Computed values

TiRh$_2$Al$_5$ in #8, uniaxial strain ∥ [001]: -1.6% | r2SCAN+D3(BJ) | volume per atom 14.5 Å³ per atom
Mg$_4$SnSiO$_8$ in #156, uniaxial [1$\bar{1}$00] strain of +2%, laterally clamped | HSE06+BSE | E$_B$ of the lowest-lying direct exciton 0.750 eV | refractive index n at 589 nm with electron-hole interaction 1.856
Ag$_2$ZnSiSe$_2$Te$_2$ in #5 | rMGGAC | calculated lowest direct band-gap energy E$_{dir}$ 1.342 eV
ZrTi$_3$Co$_2$Pb$_2$ in #6 | r2SCAN | Pb-site bond length averaged over the 9 nearest neighbours 2.898 Å
Ta$_2$W$_3$ in #166, uniaxial [0001] strain of -4.5%, laterally clamped | r2SCAN | N(E) within ~0.2 eV of E$_F$ 0.489 states/eV per atom | E$_{strained}$ − E$_{unstrained}$ 48.98 meV atom⁻¹ | longitudinal stress in uniaxial tension (+) or compression (−) -22.85 GPa
Fe$_2$PtNi$_9$ in #65, uniaxial strain ∥ [001]: +3% | PBEsol | lattice parameter along the a axis 4.951 Å | unit-cell parameter b 14.84 Å | c 3.613 Å | density 10.45 g/cc | mean nearest-neighbor separation 2.426 Å | shortest Pt–neighbor distance in the first coordination shell 2.476 Å
Nb$_4$GaC$_3$ in #194, biaxially strained by -0.8% in the (0001) plane | r2SCAN | strain perpendicular to the (0001) plane 0.662 %
Ag$_2$CdSnTeS$_2$Se in #8, uniaxial strain ∥ [010]: +2.4% | HSE06 | longest center-to-vertex distance in the S coordination polyhedron 2.635 Å | strain averaged over the two transverse directions -0.787 %